Calculated properties

* Hf4CN3 (space group Pm-3m): r2SCAN meta-GGA B0 275 GPa
* SrYAuSe3 (space group P2_1/m): r²SCAN+rVV10 B0 52 GPa
* P2Se7 (space group P-1): r²SCAN+rVV10 B0 14 GPa
* Ti4TaIr (space group C2/m): r2SCAN meta-GGA B0 163 GPa